Simulation summary

## amorphous In-Ga oxide (In:Ga = 1:5), In atom (bonded to 5 O at 2.06 to 2.21 Å), defect-free, quenched sample 5
r²SCAN results
remark: such values missed their lab check, which had only other elements; a learned potential made the glass
¹¹⁵In quadrupolar coupling constant C_Q: -223 MHz
EFG tensor asymmetry: 0.65

## N dangling bond (backed by three Si) near the interface of Si3N4 on Si(111), 5.2 Å into the amorphous Si3N4 from interface 1, total charge 0, reaction: N-H + H′2 → N-H′ + HH′
r²SCAN results
remark: one path at one site in one model; not checked against measurements
initial-state energy E$_{IS}$ referenced to the isolated neutral passivated dangling bond and H$_{2}$(g): 0.61 eV
transition state (TS) energy with the non-interacting neutral passivated defect and H$_{2}$ gas molecule as the reference: 2.13 eV
final-state energy relative to the isolated neutral passivated site and gas-phase H$_{2}$: 0.61 eV

## ZnO (P63mc) with V on 2.78% of the Zn sites (1.2×10²¹ cm⁻³), periodic array of neutral dopants, at the undoped r2SCAN lattice, no spin-orbit coupling
HSE06 on r2SCAN geometries results
remark: this method missed its lab check
calculated doping-induced band gap change between the host-like band edges: -0.075 eV

## polar o-ZrO$_{2}$ with 6.25% of the cations replaced by Tb and 1.56% of the O sites left vacant as compensation, zero pressure, single Zr$_{30}$Tb$_{2}$O$_{63}$ SQS realization, uniform (no nucleation or domain walls) switching via Pbcm with through-plane O displacement past the cations
HSE06 on r2SCAN+rVV10 geometries results
remark: not checked against measurements
polarization reversal barrier: 176.9 meV per formula unit

## product complex of the vapor-phase ligand redistribution HfH(CH$_{3}$O)$_{3}$ + SiH$_{4}$ → HfH$_{2}$(CH$_{3}$O)$_{2}$ + SiH$_{3}$OCH$_{3}$, calculated as a singlet
PBE0-D3(BJ)//ωB97X-D3(BJ) results
remark: not checked against measurements
H − H(separated reactants) at 298 K: 32.5 kJ mol⁻¹

## GaN, Li on the Ga site next to B on the Ga site, spin-polarized, total moment 0 μB at charge state 0 and 1 μB at charge state -1
r²SCAN results
remark: the same atoms are lower as another defect; the spin is unsure; one charge would lose its carrier to a band; one vibration describes it poorly; from an extrapolated curve; such values missed their lab check
Huang–Rhys factor in charge state 0, starting from the geometry of charge state -1: 5.8
Huang–Rhys factor in charge state -1, starting from the geometry of charge state 0: 59

## hydroxylated α-Al$_{2}$O$_{3}$(0001) with a bridging OH density of 15.3 nm⁻², band of the Al-O stretch of OH bonded to two Al and Mo (mixed with the Al-O stretch of O bonded to two Al and Mo; one mode per cell) at the reacting site after the step O-H* + O-MoF5* → (O)2MoF4* + HF (earlier: MoF6 binds at O-H and loses F as HF), supercell cross-section 1.4 nm²
r2SCAN+rVV10 results
remark: the product may have lower forms
⟨d⟩ of the stretching bonds: 1.836 angstrom
Cartesian force constant of the bonded pair projected onto the bond axis: 9.4 eV/Å²

## GaAs (F$\bar{4}$3m, no. 216), As-site Ge at the 30° Ga-core Shockley partial, Burgers vector 1/6⟨112⟩, line along ⟨110⟩, glide plane (111), core structure: glide set, with its core atoms paired along the line, one defect per 16.0 Å of line
HSE06 on r2SCAN geometries results
remark: the same calculation in r2SCAN missed its lab check in Si; only the best place tried, as it's hardly bound or is repelled; includes the potential of a charged line, which depends on the cell
segregation energy from the bulk (charge state -1) to the dislocation core (charge state +1), Fermi level at mid-gap, sign chosen so that positive means attraction: 0.07 eV